First-principles data

(010) CaMg2S3 surface (Immm), 10.8 Å film
functional: HISS
ionization energy: 6.17 eV

HfNbPt14 (Cmmm)
functional: GGA-PBEsol
formation energy per atom: -0.47 eV per atom

Y4Pd2Ag (R-3m)
functional: HSE
DOS within ~0.4 eV of EF: 0.636 states/eV per atom

(101) Y5Au4Al surface (P4/mmm), 13.9 Å film
functional: r2SCAN+SOC
workfunction: 3.57 eV

Ge2Si9C (Cm), neutral Si antisite on the Ge site (SiGe) (site 1 of 2), 48-atom cell
functional: HSE
theoretical maximum bandgap in the neighbourhood of the Fermi energy: 0.943 eV
theoretical gap between the highest occupied and lowest unoccupied levels: 0.943 eV

Ta3MoAs3P (Cm), neutral vacancy on the Ta sublattice (VTa) (site 1 of 3), 24-atom cell, from the pure elements
functional: HSE
remark: doubtful: it includes the strain energy of another functional's geometry
E_form: 2.70 eV

Cu2GaAlSe4 (I-42m), Al-site Cd (CdAl), 1 in 5
functional: r²SCAN
theoretical maximum bandgap in the neighbourhood of the Fermi energy: 0.680 eV
theoretical gap between the highest occupied and lowest unoccupied levels: 0.000 eV
lab value: undoped CuAl0.5Ga0.5Se2 (alloy): band gap 2.21 eV (single crystal, 10 K, from A exciton series, wavelength-modulated reflectivity)

MgCd2Cl6 (C2/m), two-dimensional crystal, 3 layers
functional: HSEsol
theoretical Eg: 5.19 eV